At the r2SCAN level, the (11-20) Sr2AuN surface (space group No. 160) (3.8 Å film) shows an electron affinity of 1.7 eV.
At the HISS level, the (100) MgAg2GeSe4 surface (space group No. 82) (8.9 Å film) shows a calculated band gap of 2.4 eV.
At the LDA level, a neutral Te monovacancy (VTe) (site 1 of 2) in ordered ZnS0.5Se0.25Te0.25 (space group No. 156) (48-atom cell, from the pure elements) (remark: doubtful: it includes the strain energy of another functional's geometry) shows a defect formation energy of 2.6 eV.
According to TM, the (100) ordered Hg0.5Zn0.5S surface (space group No. 33) (10.2 Å film) has a calculated band gap of 1.3 eV.
According to HSE06, ZrTi2Mn (space group No. 123) (remark: doubtful: it includes the strain energy of another functional's geometry) has an energy of formation of 0.3 eV/atom.
According to r2SCAN+D3(BJ)-ATM, As substituting for Sn (site 2 of 4) in Si6CSn4Ge (space group P1) (1 in 12) (remark: doubtful: it includes the strain energy of another functional's geometry) has a substitution energy of 0.4 eV.
At the r2SCAN level, Fe2Pt2Ni3 (space group No. 12) shows a density of states within about 0.4 eV of the Fermi level of 0.913 states/eV per atom, a spin polarisation near the Fermi level of -66.47 % and a largest spin moment on one atom of 3.019 μB.
At the r2SCAN level, Cl replacing O (ClO) (site 3 of 4) in shortite Na2Ca2C3O9 (5.56% Cl) shows a net spin moment of the cell of 1 μB and a largest spin moment on one atom of 0.218 μB.
At the r2SCAN+rVV10 level, a neutral Mo monovacancy (v_Mo) in VWMoMn (space group No. 216) (32-atom cell, from the pure elements) (remark: doubtful: the cells may be in different spin or electronic states, so their differences needn't come from the stated change) shows a defect formation energy of 1.9 eV.
At the r2SCAN+rVV10 level, the (001) CaCo4Sn6 surface (space group No. 121) (4.6 Å film) shows a surface energy of 1.4 J/m2.
According to r2SCAN, Mo substituting for V in Ti2VCN2 (space group I4/mmm) (1 in 5) has a substitution energy of 1.4 eV.
According to r2SCAN-L, Pd7GaAs2Te2 (space group No. 139) has a density of states within about 0.4 eV of the Fermi level of 0.358 states/eV per atom.
According to MS-B86bl, AlB2-type VB2 (space group No. 191) has a density of states within about 0.4 eV of the Fermi level of 0.380 states/eV per atom.
At the HSE06 level, Ca4In2Ga2PN3 (space group I4mm) (remark: doubtful: it includes the strain energy of another functional's geometry) shows an energy of formation of -0.6 eV/atom.
According to HLE17, a sheet of WSeTe (space group C2/m) (1 layer) has a work function of 5.8 eV.
According to HSE06+D3(BJ), a 2D sheet of NbTe2 (space group No. 187) (1 layer) has a density of states within about 0.2 eV of the Fermi level of 0.801 states/eV per atom.
At the HSE06 level, the (100) BaSrZnP2 surface (space group No. 36) (4.2 Å film) shows a calculated band gap of 1.5 eV.
At the PBEsol level, the (010) Ti2N2O surface (space group No. 36) (9.0 Å film) shows a calculated band gap of 2.1 eV.
At the HSE06 level, the (010) YSc5P6 surface (space group No. 12) (16.9 Å film) (remark: doubtful: it includes the strain energy of another functional's geometry) shows a surface energy of 1.7 J/m2.
According to r2SCAN, Y replacing Ca (YCa) in Sr2CaCu2 (space group No. 127) (1 in 6) has a substitution energy of 0.3 eV.
At the r2SCAN level, La replacing Y (LaY) in Mg7Y3Ru (space group No. 194) (1 in 12) shows a substitution energy of 0.1 eV.
According to r2SCAN+D3(BJ)+SOC, the (100) SrCu3Ge2 surface (space group No. 12) (14.2 Å film) (remark: doubtful: it includes the strain energy of another functional's geometry) has a surface energy of 1.3 J/m2.
At the HSE06 level, a neutral Sb vacancy (site 4 of 4) in a sheet of Sb4SSeTe4 (20-atom cell) (remark: doubtful) shows a work function of 5.4 eV.
At the PBEsol level, Ca4Pt2Pd (space group No. 166) shows a bulk modulus of 58 GPa.